{"formula": "Y substituting for Hf at the (110) twin boundary in monoclinic HfO2", "case": "substituting on the most open Hf site, charge -1, one solute atom per 1.15 nm²", "xc": "r2SCAN meta-GGA", "remark": "not checked against measurements; no finite-size charge correction", "ΔE_seg from a substitutional site in bulk HfO2 (negative = attractive) [eV]": -0.10}